L21 AlNbRu₂, external pressure of 4.5 GPa by r2SCAN meta-GGA => electronic DOS in a window of about ±0.2 eV centered on the Fermi energy 0.044 states/eV per atom
ferrous chromate (FeCrO₄), two-dimensional crystal, uniaxial ΔL/L0 = -3% along the in-plane direction orthogonal to a shortest lattice vector by PBE+U => electronic DOS in a window of about ±0.2 eV centered on the Fermi energy 0.142 states/eV per atom, electron spin polarization in an energy window around EF 100 %, largest on-site spin moment 3.408 Bohr magnetons
TiTaSiGe [Cm] by r2SCAN meta-GGA => electronic DOS in a window of about ±0.2 eV centered on the Fermi energy 0.450 states/eV per atom, mean magnitude of the group velocity on the Fermi surface 4.767 10⁵ m/s
Cu₃Ti₂V [P3m1, No. 156], external pressure of 2 GPa by DFT-LDA => electronic DOS in a window of about ±0.2 eV centered on the Fermi energy 0.864 states/eV per atom
AlBrLiP [R3m, No. 160] by DFT (PBEsol) => electronic DOS in a window of about ±0.2 eV centered on the Fermi energy 0.361 states/eV per atom, mean magnitude of the group velocity on the Fermi surface 2.299 10⁵ m/s
Co₃Fe₂Pt₃ [Fmmm, No. 69], keeping the Fe₂Co₃Ni₃ lattice by DFT (PBE) => electronic DOS in a window of about ±0.2 eV centered on the Fermi energy 0.908 states/eV per atom, largest on-site spin moment 2.588 Bohr magnetons
Li3Cd [Fm-3m], on the lattice of Li3Pt by DFT (PBE) => electronic DOS in a window of about ±0.2 eV centered on the Fermi energy 0.383 states/eV per atom, mean magnitude of the group velocity on the Fermi surface 8.478 10⁵ m/s
molybdenum mononitride (MoN) [P6₃/mmc, No. 194], -3% (0001) biaxial strain by r2SCAN meta-GGA => electronic DOS in a window of about ±0.2 eV centered on the Fermi energy 0.355 states/eV per atom
BeCTeTi [R3m, No. 160] by DFT (PBEsol) => electronic DOS in a window of about ±0.2 eV centered on the Fermi energy 0.678 states/eV per atom, mean magnitude of the group velocity on the Fermi surface 3.277 10⁵ m/s
NbTi [Pm-3m] by DFT-LDA => electronic DOS in a window of about ±0.2 eV centered on the Fermi energy 1.826 states/eV per atom, mean magnitude of the group velocity on the Fermi surface 4.063 10⁵ m/s
TiMo3N4 [P2/m] by WC => electronic DOS in a window of about ±0.2 eV centered on the Fermi energy 0.413 states/eV per atom
Al₅Co₂IrMnPt [Pm, No. 6] by TPSS => electronic DOS in a window of about ±0.2 eV centered on the Fermi energy 0.372 states/eV per atom, electron spin polarization in an energy window around EF -56.51 %, largest on-site spin moment 1.107 Bohr magnetons
Re₂STe₃, two-dimensional crystal by DFT-LDA => electronic DOS in a window of about ±0.2 eV centered on the Fermi energy 0.236 states/eV per atom
NbO₄Ta [Cmmm, No. 65], external pressure of 2 GPa by DFT (PBE) => electronic DOS in a window of about ±0.2 eV centered on the Fermi energy 0.496 states/eV per atom
nickel monoselenide (NiSe) [P4/nmm, No. 129] by optB88-vdW => electronic DOS in a window of about ±0.2 eV centered on the Fermi energy 1.338 states/eV per atom, mean magnitude of the group velocity on the Fermi surface 2.791 10⁵ m/s
Ni4GeSi3 [R3], +2.4% biaxial strain in the (0001) plane by TPSS => electronic DOS in a window of about ±0.2 eV centered on the Fermi energy 0.356 states/eV per atom
TiNbO4 [Cmmm] by DFT (PBE) => electronic DOS in a window of about ±0.2 eV centered on the Fermi energy 0.598 states/eV per atom
ClF₆K₂Pb [Fm-3m, No. 225], external pressure of 2 GPa by DFT-LDA => electronic DOS in a window of about ±0.2 eV centered on the Fermi energy 0.740 states/eV per atom
AgLi₂Sn [Fm-3m, No. 225] by DFT-LDA => electronic DOS in a window of about ±0.2 eV centered on the Fermi energy 0.271 states/eV per atom, mean magnitude of the group velocity on the Fermi surface 11.14 10⁵ m/s, modulus of rigidity (Hill average) 22.67 GPa, VRH Young's modulus 59.83 GPa, elastic stiffness coefficient c11 62.75 GPa, elastic stiffness coefficient c12 51.49 GPa
NbWTe4 [P-6m2] by rev-vdW-DF2 => electronic DOS in a window of about ±0.2 eV centered on the Fermi energy 0.573 states/eV per atom
NiRu [R-3m, No. 166], +3% (0001) biaxial strain by DFT-LDA => electronic DOS in a window of about ±0.2 eV centered on the Fermi energy 1.456 states/eV per atom, mean magnitude of the group velocity on the Fermi surface 3.530 10⁵ m/s
Cu₃Ni₃Sn₂ [Pm, No. 6], uniaxial [001] strain of -2% by DFT (PBE) => electronic DOS in a window of about ±0.2 eV centered on the Fermi energy 0.512 states/eV per atom, ΔE vs. the undeformed cell 2.521 meV per atom, applied uniaxial stress (σ > 0 for tension) -3.036 GPa
HfTi3N4 [C2/m], -3% biaxial strain in the (100) plane, other dimensions held by DFT (PBE) => electronic DOS in a window of about ±0.2 eV centered on the Fermi energy 0.388 states/eV per atom, ΔE vs. the undeformed cell 38.48 meV per atom, mean in-plane stress (negative in compression) -21.44 GPa
BCoNi [Ima2, No. 46], -1.5% (001) biaxial strain by DFT (PBEsol) => electronic DOS in a window of about ±0.2 eV centered on the Fermi energy 1.064 states/eV per atom, electron spin polarization in an energy window around EF -43.53 %, largest on-site spin moment 0.657 Bohr magnetons